Compound	Space group	System	Theory	Remark	Result
gas-phase electron-impact dissociative ionization e + Mo(C$_4$H$_6$)(CO)$_4$ → Mo(C$_4$H$_6$)(CO)$_3$⁺ + CO + 2e	-	ligand: butadiene	B2GP-PLYP-D3(BJ)//ωB97X-D3(BJ)	not checked against measurements	thermochemical threshold energy at 0 K 9.04 eV
wurtzite-structure AlN with 8.33% of its cation sites occupied by Gd	-	(0001) film, +3% epitaxial strain, one Al$_{44}$Gd$_4$N$_{48}$ SQS supercell, single-domain state	DFT (PBEsol)	not checked against measurements	elastic constant C11 291 GPa; elastic constant C12 102 GPa; elastic constant C13 108 GPa; elastic constant C33 236 GPa; elastic constant C44 110 GPa
initially bare cubic TaN(100), after replacing 5.2 N per nm² by 3 Cl each	-	cell area 0.77 nm²	r2SCAN+rVV10	a rebuilt layer, which a real surface needn't reach; r2SCAN+rVV10's magnetism here may be an artefact; the slab may be too thin; the starting surface has a lower form	mean Bader charge (added Cl bonded to 2 Ta, with at least one of those over 0.6 Å above it) -0.65 e; mean Cl-Ta bond length (added Cl bonded to 2 Ta, with at least one of those over 0.6 Å above it) 2.484 Å
homogeneous gas-phase silylation step Al(CH$_3$)$_2$Cl + SiHCl$_3$ → Al(SiCl$_3$)(CH$_3$)Cl + CH$_4$	-	-	r2SCAN-D4//ωB97X-D3(BJ)	not checked against measurements	reaction enthalpy at 298 K -4.8 kJ/mol
single Pt atom on freestanding pristine monolayer 1H-MoSe$_2$	-	at the highest point of the minimum-energy path through the sheet	r2SCAN+rVV10	the top is a crossing of two electronic states	distance from the sheet's mid-plane 0.61 Å; Bader charge of Pt -0.33 e; Hirshfeld moment of Pt 0.16 μB; net spin moment 2 μB; shortest Pt-Se distance 2.41 Å; shortest Pt-Mo distance 2.48 Å
pristine copper (111) substrate	-	C atom (in C2H6Si; bonded to 3 H and Si; one of 2 alike) of the adsorbed product of the step SiMe3* → SiMe2* + Me* (earlier: SiMe3(NMe2) dissociates at its bond to NMe2), 1.14 nm⁻² coverage	RPBE ΔSCF on r2SCAN+rVV10 geometries	not checked against measurements; the product may have lower forms	core-level C 1s binding-energy shift (relative to C bonded to 3 H and Si in gaseous SiMe3(NMe2), after adding the adsorbate-free surface's work function) -1.12 eV
In-Ga-Zn oxide (amorphous, 5:1:3 metal atomic ratio)	-	Zn atom (bonded to 4 O; 2.50 Å from the defect) at interstitial H (charge -1; as H on metal; nearest metals Zn at 1.7 Å, In at 1.7 Å, Zn at 2.5 Å, In at 3.1 Å and In at 3.3 Å)	r2SCAN meta-GGA	such values missed their lab check; a learned potential made the glass; usually not the lowest form at this charge	quadrupole coupling C_Q of ⁶⁷Zn 13.9 MHz; field-gradient asymmetry η 0.46
polar orthorhombic (Pca21) HfO$_2$ with Al on 12.5% of the cation sites and compensating vacancies on 3.12% of the O sites	-	(111) film, -2% biaxial strain, one Hf$_{28}$Al$_4$O$_{62}$ SQS	r2SCAN meta-GGA	not checked against measurements; a more distorted form of the stress-free polar phase is lower	lattice constant a 5.228 Å; lattice constant b 4.947 Å; lattice constant c 5.012 Å
the reaction CH2CHC* → CHCHC* + H* on Si-terminated C49-TiSi2(021) (axes a < c < b)	-	-	optB88-vdW//rev-vdW-DF2	not checked against measurements	reaction energy (each species adsorbed separately) -0.23 eV
NH$_2$⁻ + MgF fragmentation channel in DEA to gaseous MgF(NH$_2$)	-	-	PBE0-D3(BJ)//ωB97X-D3(BJ)	not checked against measurements	thermochemical threshold energy at 0 K 2.79 eV
hydroxylated α-Al$_2$O$_3$(0001) with a bridging OH density of 15.3 nm⁻²	-	band of the bend of OH bonded to two Al (the higher in wavenumber of 2 such; one mode per cell) at the reacting site before the step O-H* + SiH2Cl2 → O-SiH2Cl* + HCl, simulation cell of 1.4 nm²	rev-vdW-DF2	such values missed their lab check in r2SCAN+rVV10	harmonic wavenumber 907 cm-1
SiH3(NEt2) adsorbed on bare anatase TiO2(101)	-	coverage 0.86 × 10¹⁴ cm⁻², molecular state	rev-vdW-DF2//r2SCAN+rVV10	not checked against measurements	adsorption energy (negative if bound) -0.84 eV
layered hexagonal phase of Al$_{0.75}$Sc$_{0.25}$N with a lanthanum cation fraction of 16.7%, constrained to stay flat	-	in-plane cell vectors of the wurtzite phase's (0001) plane scaled by +1% biaxial strain, one special quasi-random Al$_{28}$Sc$_{12}$La$_8$N$_{48}$ cell	r2SCAN meta-GGA	not checked against measurements	energy relative to the wurtzite film 266.5 meV per formula unit
vacuum-separated ZrO$_2$ (100) slab containing 6 cation planes and constructed from the non-centrosymmetric orthorhombic structure (space group Pca2_1)	-	polar axis c, 1×2 cell, bare, doped with 2 N for O and 1 O vacancy per 51 Å² cell, dopants in the outermost cation layer	r2SCAN on r2SCAN+rVV10 geometries	not checked against measurements; the doped film is only metastable	solution energy (taking up NH3 and giving off H2O) 2.955 eV per N; change on doping in the vacuum-level step (face near the dopants minus far face) -0.59 eV
charge-compensated Zn-doped tetragonal Hf$_{0.5}$Zr$_{0.5}$O$_2$ (P42/nmc) with Zn on 9.38% of cation sites and vacancies on 4.69% of O sites	-	σ = 0, single SQS configuration, Zr$_{15}$Hf$_{14}$Zn$_3$O$_{61}$	r2SCAN meta-GGA	not checked against measurements; the tetragonal cell is distorted, and is tetragonal only on average	calculated band gap (counting any defect levels) 4.25 eV
interstitial H near SiO$_2$ on the (0001) and (000-1) faces of 4H-SiC	-	7.0 Å into the 4H-SiC from interface 2, the C face, (000-1), of 4H-SiC against SiO2, bonded to 1 C + 1 Si at charge +1, bonded to 4 Si at charge -1	TASK	one site in one model; a metastable level in HSE06; the same calculation in HSE06 missed its lab check	transition level above valence band of 4H-SiC (+1/0) 2.28 eV; transition level above valence band of 4H-SiC (0/-1) 0.70 eV
bare GaN (10$\bar{1}$0) substrate	-	reacted MoO2Cl2 (split into ClMoO2 (on Ga and N) and Cl (on Ga)), 1.01 nm⁻² coverage	r2SCAN on r2SCAN+rVV10 geometries	other products may be lower	shift of the vacuum level by the adsorbate (relative to the adsorbate-free surface) 0.59 eV
MoO2Cl adsorbed on Si-terminated Mo3Si(110)	-	-	r2SCAN+rVV10//rev-vdW-DF2	the same calculation in rev-vdW-DF2 missed its lab check	adsorption energy (negative if bound) -4.52 eV; formation energy (against Mo(s), HCl(g), H2O(g) and H2(g)) -2.57 eV
pristine platinum (111) surface	-	one impact of a neutral 6.8 eV Xe atom, incident axis tilted 45° from the surface normal, two top-layer Pt atoms 1.63 and 1.95 Å off axis, slab T = 0 K, depth from the top host atom (+ below, − above)	r2SCAN molecular dynamics	one trajectory, not a mean	kinetic energy of the projectile (at 132.3 fs) 3.49 eV; kinetic energy of the projectile (at 189.7 fs) 3.65 eV; kinetic energy of the projectile (at 244.4 fs) 3.93 eV; kinetic energy of the projectile (at 298.7 fs) 3.87 eV; kinetic energy of the projectile (at 353.4 fs) 3.81 eV
the gas-phase dissociative ionization e⁻ + MoO2(OH)2 → MoO(OH)2⁺ + O + 2 e⁻	-	-	B2GP-PLYP-D3(BJ)//ωB97X-D3(BJ)	not checked against measurements	thermochemical threshold energy at 0 K 14.58 eV
layered hexagonal (held flat) AlN with Ca on 25% of the cation sites and Ta on 12.5% of the cation sites	-	stress-free, one quasi-random Al30Ca12Ta6N48 cell	DFT (PBEsol)	not checked against measurements	lattice constant a 3.544 Å; lattice constant c 4.327 Å
HfZrO$_4$	Pc, No. 7	N$_{i}$ center, polar orthorhombic phase, Hf and Zr in alternate (001) planes, charge -2, spin 1/2, about C1 symmetry, nucleus: Zr with 7 O at 2.08 to 2.49 Å and 1 N at 2.27 Å, 2.27 Å from the atom with the most spin	DD-PBE0 on HSE06 geometries	this charge is never the stable one; the isotropic part lacks core polarization	axial ⁹¹Zr hyperfine coupling b (A∥ = a + 2b) -1.83 MHz
Au_4/TaC(100) (clean surface)	-	no reaction with the surface	RPBE	the same calculation in r2SCAN+rVV10 missed its lab check; a larger cell may hold a lower, longer shape	energy of the heaped or upright form less the flat-lying form 0.68 eV
V_O with added F near the a-Al$_2$O$_3$/a-InGaZn$_4$O$_7$ interface	-	0.4 Å into the a-Al$_2$O$_3$ from interface 2	r2SCAN meta-GGA	one site in one model; a nearby site is lower; a lower state of another sort isn't counted; includes a wider rearrangement of the stack; an unsure charge correction; a lower structure may be missing; not checked against measurements	binding energy (positive if bound) relative to a free F atom (Fermi level at the VBM of amorphous InGaZn4O7) 4.12 eV; binding energy (positive if bound) relative to a free F atom (Fermi level at mid-gap of amorphous InGaZn4O7) 4.78 eV; binding energy (positive if bound) relative to a free F atom (Fermi level at the CBM of amorphous InGaZn4O7) 5.44 eV